First-principles data

Q: What does r²SCAN give for orthorhombic Fe2PtAu (Pmmm)?
A: The mean Fe Bader volume is 10.7 Å³, the mean Pt Bader volume is 17.9 Å³ and the mean Au Bader volume is 18.6 Å³.

Q: What does r²SCAN give for orthorhombic Ba2ZnMoN4 (Pmmn)?
A: The mean Ba Bader volume is 24.4 Å³, the mean Zn Bader volume is 12.6 Å³, the mean Mo Bader volume is 12.0 Å³ and the mean N Bader volume is 16.4 Å³.

Q: What does r2SCAN+rVV10 give for triclinic C20H12N4NiS8 (P-1)?
A: The mean Ni Bader volume is 13.3 Å³, the mean C Bader volume is 9.4 Å³, the mean N Bader volume is 21.5 Å³, the mean H Bader volume is 6.4 Å³ and the mean S Bader volume is 23.7 Å³.

Q: What does r²SCAN give for rhombohedral Nb2AuC (R3m)?
A: The mean Nb Bader volume is 13.2 Å³, the mean Au Bader volume is 22.5 Å³ and the mean C Bader volume is 11.0 Å³.

Q: What does r2SCAN+rVV10 give for triclinic C6H2N2S2 (P-1)?
A: The mean C Bader volume is 10.4 Å³, the mean H Bader volume is 5.3 Å³, the mean N Bader volume is 20.9 Å³ and the mean S Bader volume is 22.5 Å³.

Q: What does r2SCAN+rVV10 give for monoclinic SrSe2F10 (C2/c)?
A: The mean Sr Bader volume is 16.4 Å³, the mean Se Bader volume is 11.6 Å³ and the mean F Bader volume is 12.9 Å³.

Q: What does r²SCAN give for Pd6Zn5Si (Immm)?
A: The mean Pd Bader volume is 16.4 Å³, the mean Zn Bader volume is 11.4 Å³ and the mean Si Bader volume is 11.1 Å³.

Q: What does r2SCAN+rVV10 give for monoclinic NaIBr (C2/m)?
A: The mean Na Bader volume is 10.2 Å³, the mean I Bader volume is 46.7 Å³ and the mean Br Bader volume is 40.5 Å³.